{"formula": "conversion of adsorbed MoO(OH) and adsorbed hydrogen into adsorbed MoO and adsorbed H2O on Mo(111)", "xc": "harmonic transition-state theory on r2SCAN+rVV10//rev-vdW-DF2", "remark": "the same calculation in rev-vdW-DF2 missed its lab check on barriers; the saddle is only one stage's, and another may be higher; DFT didn't follow the whole path", "log10 k_fwd (s⁻¹ per site, unit coverages) at 200 °C": -9.0, "log10 k_fwd (s⁻¹ per site, unit coverages) at 300 °C": -5.1, "log10 k_fwd (s⁻¹ per site, unit coverages) at 400 °C": -2.4, "log10 of the reverse rate constant in s⁻¹ at 300 °C, per site at unit coverages": 8.7}
{"formula": "the reaction MoCl4* + SiH3* → MoCl3* + SiH3Cl* on Si-terminated hexagonal MoSi2(10-11)", "xc": "harmonic transition-state theory on RPBE//rev-vdW-DF2", "remark": "the surface itself rearranges; a much lower path may exist; further bonds break past the saddle", "log10 k_fwd (s⁻¹ per site, unit coverages) at 200 °C": -4.2, "log10 k_fwd (s⁻¹ per site, unit coverages) at 300 °C": -1.4, "log10 k_fwd (s⁻¹ per site, unit coverages) at 400 °C": 0.7, "log10 of the reverse rate constant in s⁻¹ at 300 °C, per site at unit coverages": -4.9}
{"formula": "the reaction Co(CO)* → Co* + CO* on Al/Co-terminated CoAl(110)", "xc": "harmonic transition-state theory on optB88-vdW//rev-vdW-DF2", "remark": "the same calculation in rev-vdW-DF2 missed its lab check on barriers; the program warned about an electronic state", "decadic logarithm of the forward rate coefficient in s⁻¹ at 200 °C": 11.8, "decadic logarithm of the forward rate coefficient in s⁻¹ at 300 °C": 11.9, "decadic logarithm of the forward rate coefficient in s⁻¹ at 400 °C": 12.0, "log10 of the reverse rate constant in s⁻¹ at 300 °C, per site at unit coverages": 7.5}
{"formula": "reaction Ru(dmpd)2* → Ru(dmpd)* + dmpd* on Ru(10-11)", "case": "dmpd: 2,4-dimethylpentadienyl", "xc": "harmonic transition-state theory on r2SCAN+rVV10//rev-vdW-DF2", "remark": "the same calculation in rev-vdW-DF2 missed its lab check on barriers; the path may rise further; only an estimate, as no saddle converged", "decadic logarithm of the forward rate coefficient in s⁻¹ at 200 °C": 10.7, "decadic logarithm of the forward rate coefficient in s⁻¹ at 300 °C": 11.0, "decadic logarithm of the forward rate coefficient in s⁻¹ at 400 °C": 11.2, "log10 of the reverse rate constant in s⁻¹ at 300 °C, per site at unit coverages": -31.5, "base-10 logarithm of the reactive sticking coefficient at 300 °C": 0.0}
{"formula": "formation of SiCl3* and Me-amd* from SiCl3N(C(CH3)(NCH3))(CH3)* on the Si-terminated (011) facet of RhSi in the MnP structure (indexed with b < a < c)", "case": "Me-amd: N,N'-dimethylacetamidinate", "xc": "harmonic transition-state theory on optB88-vdW//rev-vdW-DF2", "remark": "the same calculation in rev-vdW-DF2 missed its lab check on barriers; a lower, chelated state may have been missed; a lower path, on which other bonds change too, may exist; only an estimate, as no saddle converged", "decadic logarithm of the forward rate coefficient in s⁻¹ at 200 °C": -0.3, "decadic logarithm of the forward rate coefficient in s⁻¹ at 300 °C": 2.3, "decadic logarithm of the forward rate coefficient in s⁻¹ at 400 °C": 4.1}
{"formula": "TiHN* → TiN* + H* on the N/Ti-terminated TiN(100) surface", "xc": "harmonic transition-state theory on rev-vdW-DF2", "remark": "this method missed its lab check on barriers", "decadic logarithm of the forward rate coefficient in s⁻¹ at 200 °C": -0.9, "decadic logarithm of the forward rate coefficient in s⁻¹ at 300 °C": 1.6, "decadic logarithm of the forward rate coefficient in s⁻¹ at 400 °C": 3.4, "log10 of the reverse rate constant in s⁻¹ at 300 °C, per site at unit coverages": 10.1}
{"formula": "H-transfer step from adsorbed CHNH2 to the Ir(111) surface, CHNH2* → CHNH* + H*", "xc": "harmonic transition-state theory on RPBE//rev-vdW-DF2", "decadic logarithm of the forward rate coefficient in s⁻¹ at 200 °C": 2.8, "decadic logarithm of the forward rate coefficient in s⁻¹ at 300 °C": 4.7, "decadic logarithm of the forward rate coefficient in s⁻¹ at 400 °C": 6.0, "log10 of the reverse rate constant in s⁻¹ at 300 °C, per site at unit coverages": 3.4}
{"formula": "NH3* + Br* -> NH2* + HBr* step on the Al-terminated Al3Ti(110) slab", "xc": "harmonic transition-state theory on optB88-vdW//rev-vdW-DF2", "remark": "the same calculation in rev-vdW-DF2 missed its lab check on barriers; a lower path, on which other bonds change too, may exist; a lower minimum lies just before the saddle", "log10 k_fwd (s⁻¹ per site, unit coverages) at 200 °C": -1.8, "log10 k_fwd (s⁻¹ per site, unit coverages) at 300 °C": 0.6, "log10 k_fwd (s⁻¹ per site, unit coverages) at 400 °C": 2.3}